We ran rev-vdW-DF2//r2SCAN+rVV10 on the etch step (*O)3SiF + HF(g) + NH3(g) → (*O)2SiF2 + *OH + NH3(g) (HF breaking the Si-O back bond, with NH3 as the proton's relay) on α-SiO₂ (quartz) (101̄0) with 7.6 vicinal Si–OH per nm² (1.31 nm² surface cell) (remark: r2SCAN+rVV10 missed its lab check on barriers; a higher saddle may lie on the way; the reference surface relaxed to a lower form) and found that its saddle-point energy relative to the separated-reactant asymptote is -0.16 eV and its Ea,rev (from an intermediate) is 0.09 eV. When the reaction O-H* + SiH2(NEt2)2 → O-SiH2(NEt2)* + HNEt2 (first ligand exchange) on m-HfO₂(1̄11) carrying 2.3 terminal OH/nm², 2.3 bridging OH/nm² and 2.3 H₂O/nm² (1.31 nm² surface cell) is calculated with rev-vdW-DF2//r2SCAN+rVV10 (remark: r2SCAN+rVV10 missed its lab check on barriers; a lower path may exist; other bonds change too), the forward reaction barrier from the adsorbed state is 1.13 eV, the ΔETS with reactants at infinite separation as reference is 0.25 eV, the Ea,rev (from an intermediate) is 1.40 eV and the overall activation energy, largest rise from any state to a later one, with desorption included is 1.13 eV. When a single Fe adatom on Ru(0001) is calculated with transition-state theory on PBEsol with r2SCAN+rVV10's prefactor (remark: the same calculation in r2SCAN+rVV10 missed its lab check on barriers), the hopping rate per path in the easiest direction at 25 °C is 2e+07 s⁻¹, the hopping rate per path in the easiest direction at 100 °C is 2.1e+08 s⁻¹, the hopping rate per path in the easiest direction at 250 °C is 3.2e+09 s⁻¹ and the hopping rate per path in the easiest direction at 400 °C is 1.5e+10 s⁻¹. When zb-GaN:Mg,Sn with Mg on 8.33% and Sn on 8.33% of cation sites (0 GPa, Ga₄₀Mg₄Sn₄N₄₈ quasirandom supercell, single configuration) is calculated with r²SCAN (remark: not checked against measurements), the total energy relative to the wurtzite structure is 6.0 meV per formula unit. When the reaction Mg(C5H5)2(g) → MgC5H5* + C5H5* (dissociative adsorption; MgC5H5 goes to the Ga atom and C5H5 to the N atom) at two top atoms that face each other across a trough (bare Ga and bare N) on clean GaN(112̄0) surface (1.14 nm² surface cell) is calculated with HSE06-D3(BJ)//r2SCAN+rVV10 (remark: r2SCAN+rVV10 missed its lab check on barriers; a higher saddle may lie on the way; a lower path may exist; crowded by its periodic images; one fragment hasn't reached its own site; the saddle covers only a later part of the step; the saddle covers only part of the step), the energy barrier of the reverse step is 1.79 eV. We ran RPBE on r2SCAN geometries on vacancy-mediated yttrium diffusion in Si₂Zr (Cmcm) (Zr-site substitution with a V_Zr partner, c < a < b setting) (remark: not checked against measurements; activation energies built on it missed their lab check) and found that its activation energy for migration within the (010) plane is 4.76 eV, its upper bound on the migration barrier for three-dimensional diffusion is 5.29 eV and its highest saddle-point energy for solute jumps, relative to the most stable solute–vacancy pair is 4.76 eV. When the O atom (of those within 4 Å) whose 1s level changes most at an O vacancy (charge 0) in amorphous indium gallium zinc oxide with an atomic ratio of In:Ga:Zn = 4:2:3 is calculated with r2SCAN with half a core hole (remark: such values missed their lab check; a learned potential made the glass; some sites may ionize in a larger cell; some sites include a lasting rearrangement of the glass), the E_centroid (O K-edge XAS, 528–548 eV, 1 eV broadening, calibrated to expt. ZnO peak, avg. of the 4 sites bonded to 3 In + 1 Zn) is 538.24 eV, the spectral center of mass of the oxygen K-edge XAS within 528–548 eV, after 1 eV broadening and alignment to the measured ZnO peak, mean over the 4 oxygen sites whose bonded neighbors are 1 indium, 1 gallium and 1 zinc is 538.98 eV, the shift in the O K-edge absorption threshold from that of the same atom with no defect, average of 23 sites is -0.38 eV, the O K-edge absorption onset shift relative to the same atom without the defect, minimum over 23 sites is -1.08 eV, the ΔE_onset (O K-edge XAS, same atom with defect minus without, max over 23 sites) is 0.11 eV and the 1σ(ΔE_onset) for O K-edge absorption over 23 sites is 0.29 eV. We ran HSE06 on r2SCAN geometries on an O atom (bonded to 3 Ga at 1.87 to 2.10 Å) in amorphous Ga2O3 (defect-free, quenched sample 6) (remark: such values missed their lab check; a learned potential made the glass) and found that its ¹⁷O quadrupolar coupling constant C_Q is 4.30 MHz.